DFT-PBEsol gives the Rh (fcc) Σ67(972)[1̄11] STGB (remark: the same calculation in r2SCAN missed its lab check) a grain boundary energy of 1.716 J/m^2. rev-vdW-DF2//r2SCAN+rVV10 gives the etch step F2(g) → F (on a further Si and a further Si) + F (on a further Si), with the surface's Si-Si parted (the first reaction of F2 near the Si-Ge back bond of (*Ge)SiF3; once the site has reacted with 2 F2; Ge in place of two of the site's Si neighbours) on Si(100)-(2×1) surface with every surface dimer terminated by one F per atom (1.18 nm² cell) (remark: not checked against measurements) a binding energy of the reactant on the surface before reaction (negative if bound) of -0.11 eV and an energy of the product relative to the separated reactants of -5.51 eV.